optB88-vdW//rev-vdW-DF2 predicts that the reaction Ni(CH2CHCH)* → Ni* + CH2CHCH* on Ni-terminated δ-Ni2Si(100) (axes b < a < c) (remark: the same calculation in rev-vdW-DF2 missed its lab check; the saddle has no imaginary mode on a rigid slab) has a reaction barrier measured from the adsorbed reactant of 0.36 eV.